Simulation summary

According to DD-PBE0 on HSE06 geometries, the complex formed by a Si substitutional and a Mg substitutional in cubic diamond (carbon) (charge -1, spin 1/2, about Cs symmetry, nucleus: C with 2 C at 1.44 to 1.45 Å, 1 Mg at 1.80 Å and 1 Si at 1.94 Å, with the most spin) has an A_iso(¹³C) of 104 MHz, an axial component b of the carbon-13 hyperfine tensor (A∥ = a + 2b) of 52.3 MHz and a N↑ − N↓ in the atom's Voronoi cell of 0.431 electrons.
According to HSE06, interstitial Mo in 4H-SiC (space group P63mc) (4H polytype, charge +2, spin 1, about Cs symmetry, nucleus: C with 4 Si at 1.86 to 2.07 Å and 1 Mo at 2.13 Å, 2.13 Å from the atom with the most spin) (remark: the ground state is unsure) has an A_iso(¹³C) of 2.17 MHz, an axial component b of the carbon-13 hyperfine tensor (A∥ = a + 2b) of -3.74 MHz, a N↑ − N↓ in the atom's Voronoi cell of 0.177 electrons, a site-projected net spin of s character (PAW sphere) of 0.003 electrons and a l = 1 component of the spin population in the atom's PAW sphere of 0.084 electrons.